Simulation summary

- VNbSe4 (space group P-6m2), on the lattice of VNbS4: PBE+D3(BJ) density of electronic states g(E) within roughly 0.2 eV on either side of the Fermi level 0.679 states/eV per atom, spin polarisation in the vicinity of the Fermi level -18.38 %, largest single-site spin moment (m_max) 0.724 μ_B
- hexagonal close-packed Ru, +1% equibiaxial strain in (0001): DFT-PBEsol softest optical mode frequency at q = 0 (negative if unstable) 205.1 cm^-1
- Cu2GaScO4 (space group P-3m1): MACE-MPA-0 (machine-learned potential) elastic stiffness c44 25.57 GPa
- hexagonal ordered W0.5Mo0.5O2 (space group P-6m2, No. 187), -1% [1-100] uniaxial strain: PBE+D3(BJ) (remark: without LO-TO splitting) highest Γ-point phonon frequency 727 cm^-1